According to PET-OMat-S (machine-learned potential), NaLa₂TlS₄ (sodium lanthanum thallium sulfide) (P2/m, no. 10) has a lowest optical phonon at the zone centre (negative if imaginary) of 44.44 cm⁻¹.

At the SevenNet-0 (machine-learned potential) level, Cu₇MgS₅Se₃ (P3m1, no. 156) shows a lowest optical phonon at the zone centre (negative if imaginary) of 18.11 cm⁻¹.

According to EAM (force field), CoPt₄Ni₃ intermetallic (I4/mmm, no. 139) has a lowest optical phonon at the zone centre (negative if imaginary) of 78.53 cm⁻¹.

At the MACE-MPA-0 (machine-learned potential) level, Hf₃PdNi₂ intermetallic (P4/mmm, no. 123) shows a lowest optical phonon at the zone centre (negative if imaginary) of 49.49 cm⁻¹.